{"compound": "In₂Sc₃P₄N", "space_group": "Cm", "method": "SOGGA", "remark": "doubtful: it includes the strain energy of another functional's geometry", "In₂Sc₃N₅–In₂Sc₃P₅ mixing energy (C2/m endmembers as reference) [meV atom⁻¹]": 85.28}